## Ru_6 cluster on the hydroxylated (-111) surface of monoclinic HfO2 with 2.3 nm⁻² terminal OH and 2.3 nm⁻² bridging OH, lowest in energy among the flat-lying isomers
r2SCAN+rVV10 results
remark: the flat form may be barely stable, or a saddle; the flat form isn't level
minimum intra-cluster Ru-Ru bond length: 2.23 Å
distance to the nearest surface O atom: 2.06 Å
Bader net charge on the supported cluster (positive = electron-deficient): 0.42 e
net Hirshfeld spin moment of the cluster: 3.9 μ_B
metal–support adhesion energy of the whole cluster, with the free cluster held in its adsorbed shape (positive if bound): 7.03 eV

## hexagonal gallium mononitride, (Be_Ga + v_Ga) complex, spin-polarized, total moment 3 μB at charge state -1 and 2 μB at charge state -2, not the lowest-energy structure but a metastable one at charge state -2
DD-r2SCAN results
remark: the spin is unsure
generalised configuration coordinate offset ΔQ between the -1 and -2 charge states: 1.74 amu^½ Å
max. atomic displacement, -1/-2: 0.13 Å

## [In(C5H7O2)(H2O)4]²⁺ + C5H7O2⁻ = [In(C5H7O2)2(H2O)2]⁺ + 2 H2O (aqueous), ligand, in any protonation state: acetylacetonate
ωB97M-V/SMD//B3LYP-D4 with 12 explicit outer waters results
remark: this method missed its lab check; the method's mean absolute error on like measurements is 2.5 log units
log10 of the association constant at 25 °C: 7.0
standard reaction Gibbs energy at 25 °C: -40.2 kJ mol⁻¹

## gas-phase dissociative ionization e⁻ + CoFCl(tmeda) → CoF(tmeda)⁺ + Cl + 2 e⁻, tmeda: tetramethylethylenediamine
B2GP-PLYP-D3(BJ)//ωB97X-D3(BJ) results
remark: not checked against measurements
thermodynamic threshold (T = 0 K): 9.73 eV

## Ga3AlP4 [P-43m], Pt on Al's site, an ordered alloy
G0W0@r2SCAN + r2SCAN relaxation energies results
remark: spin-orbit coupling matters here, and is left out; less sure for a partly filled d or f shell; a charge may not be stable; a doubtful quasiparticle; not converged with the cell's size; not checked against measurements
transition level ε(2+/1+) measured from the VBM: 0.17 eV

## gaseous RuH2F, name: fluorodihydridoruthenium
binary-encounter-Bethe (BEB) theory on G0W0 levels//ωB97X-D3(BJ) results
remark: not checked against measurements; a species has a lower, rearranged form
electron-impact TICS at 70 eV: 8.25 Å²
electron-impact TICS at 100 eV: 8.23 Å²
electron-impact TICS at 200 eV: 6.89 Å²
electron-impact TICS at 500 eV: 4.25 Å²
electron-impact TICS at 1000 eV: 2.63 Å²

## CdTe [F-43m], in shear on (001) along [100], other stresses relaxed
r2SCAN meta-GGA results
bond distance r_Cd–Te (bond with the largest elongation, shear strain 27.4%): 2.922 Å
bond distance r_Cd–Te (bond with the largest elongation, shear strain 28%): 2.918 Å

## cubic TiC (titanium(IV) carbide) [Fm-3m, #225], Li_i defect
RPBE on r2SCAN geometries results
remark: not checked against measurements
heat of solution of Li from bulk lithium: 3.81 eV

## bare hexagonal La2O3(0001) surface, C atom (bonded to H and 2 C, and to La of the surface) of intact adsorbed acetylacetone (enol), surface concentration Γ = 0.83 nm⁻²
r2SCAN ΔSCF on r2SCAN+rVV10 geometries results
remark: not checked against measurements; at best metastable, as a reacted form is lower; a little less sure, as it converged slowly
C 1s core-level shift (CLS) referenced to the C with H and 2 C as bonded neighbors in an isolated Hacac molecule: -1.92 eV
final-state (screening) part of the C 1s shift (relative to C bonded to H and 2 C in gaseous Hacac): -1.43 eV

## reaction Cu(P(CH3)3)(acac)(g) + [AlI3]2(g) + 2 H2(g) → CuAl(s) + Al(acac)I2(g) + P(CH3)3(g) + 4 HI(g), acac: acetylacetonate
ωB97M(2) with measured sublimation enthalpies and rev-vdW-DF2's formation energy of the solid results
remark: the same calculation in ωB97M-V missed its lab check
enthalpy of reaction at 298 K: 2.27 eV

## zinc-blende-type GaN alloyed with Mg and Sn at cation fractions of 12.5% and 12.5%, respectively, zero external stress, random alloy modelled by one Ga36Mg6Sn6N48 SQS
r2SCAN+rVV10 results
mean qB(Ga): 1.64 e
mean qB(Sn): 2.00 e
mean qB(Mg): 1.69 e
mean qB(N): -1.69 e

## reaction SiH3CH3* → CH3* + SiH3* on Si-terminated CoSi2(111) precovered with 3.4 (EtCp) per nm², in-plane cell area 1.49 nm²
optB88-vdW//rev-vdW-DF2 results
remark: the same calculation in rev-vdW-DF2 missed its lab check on clean surfaces' barriers; the layer has a lower arrangement that the search missed; only an estimate, as no saddle converged; the clean surface's cell may differ in width
ΔETS relative to the clean surface (gas-phase reference for both): 1.40 eV

## amorphous In-Ga oxide (In:Ga = 2:1), 20 O atoms (those within 4 Å of the defect) at an O vacancy with one H 4.1 Å away (charge -1; as H on metal; the missing O was bonded to 1 In and 2 Ga; the metals nearest to the vacant site are In at 1.6 Å, In at 1.6 Å, In at 2.9 Å, In at 3.2 Å and Ga at 3.5 Å)
r2SCAN meta-GGA results
remark: not checked against measurements; a learned potential made the glass; metals trap two of the electrons, and in HSE06 such forms are almost never as stable as charge +1; without the cell's charged background, about 0.2 eV higher per unit of positive charge
initial-state contribution to the mean oxygen 1s binding-energy shift from the same atoms in the absence of the defect: -0.26 eV

## ZrO2/SiO2/Si(001), Si atom (bonded to 2 O at 1.63 to 1.64 Å and 2 Si at 2.32 to 2.37 Å; 4.4 Å from the defect's centre; 0.5 Å into the Si from the Si/SiO2 interface at the channel's upper face) at interstitial H (charge +1; 1.0 Å into the amorphous SiO2 from the Si/SiO2 interface at the channel's upper face) in a stack
PBEsol ΔSCF on HSE06 geometries results
remark: atoms' shifts narrowly missed their lab check; one small model of the interface; the frozen core made Si's shifts 12% too large in test molecules
change in the same atom's Si 2p binding energy on introducing the defect: 0.21 eV
ΔEB^initial(Si 2p) vs. the same atom without the defect: 0.24 eV
Si 2p chemical shift due to final-state effects, relative to the same atom in the defect-free system: -0.03 eV

## reaction Ti(CH3)2Cp2* → Ti(CH3)Cp2* + CH3* on N/Ti-terminated TiN(100)
r2SCAN+rVV10//rev-vdW-DF2 results
remark: the same calculation in rev-vdW-DF2 missed its lab check; the barrier may be too low, as DFT didn't follow the whole path
intrinsic activation energy of the surface step, from the adsorbed reactant: 0.21 eV
saddle-point energy with respect to the gaseous reactant: -0.86 eV

## fluorinated m-ZrO2(-111) with 18.0 F/nm², ligand transfer F* + TiCl4 → Cl* + TiFCl3, which hands Cl to a top Zr atom (originally bonded to 5 F and 3 O; already with 2 Cl in place of as many F), surface area of 1.33 nm² per cell
ωB97M-V//r2SCAN+rVV10 results
remark: r2SCAN+rVV10 missed its lab check on barriers; a ligand has nearly transferred in the adsorbed state; a lower path may exist; other bonds change too; the products lie above the transition state; the saddle covers only part of the step; the starting surface has a lower form; the surface is metastable, as it has a lower form
Ea from the adsorbed state: 0.17 eV